DFT results

* C dangling bond back-bonded to three Si atoms near the SiO₂/4H-SiC(112̄0) interface, interface 2, 0.9 Å inside the 4H-SiC: r2SCAN (remark: one site in one model; shallow levels aren't counted) stable charge state at the VBM of 4H-SiC 0.00 e, most stable charge state when E_F lies at the CBM of 4H-SiC -1 e